* Cu2CdSnO4 (C2, No. 5): HSE06+D3(BJ) largest on-site spin moment 0.691 μB
* La2MnZnAs2S2 (P-4m2), +0.5% biaxial strain in the (100) plane: HSE calculated band gap 0.85 eV
* CaTl2MoWO8 (R3m, No. 160): GGA-PBEsol hole eff. mass (directional harmonic avg.) 1.181 m₀
* C2Cl4N3P (Cmcm, No. 63), pressure: 8 GPa: r2SCAN+D3(BJ) d_max from Cl to its first coordination shell 1.944 Å, ΔV/V -22.11 %